transition-state theory on r2SCAN+rVV10 run on α-cristobalite SiO2(101) with 4.9 single silanols per nm², reaction O-H* + SnBr4 → O-SnBr3* + HBr (first ligand exchange), 1.63 nm² cell (remark: this method missed its lab check on barriers; the products lie above the transition state) finished: log10 of the rate constant (s⁻¹) for reaction from the adsorbed state at 300 °C = 5.5, log10 of the rate constant (s⁻¹) for reaction from the adsorbed state at 400 °C = 6.4